We ran PBE on Y<sub>3</sub>InN<sub>4</sub> (space group R-3m, No. 166) (under biaxial strain of +2.4% in the (0001) plane) and found that its E<sub>strain</sub> is 17.49 meV per atom and its direction-averaged in-plane stress σ<sub>ip</sub> (positive for tension) is 7.858 GPa.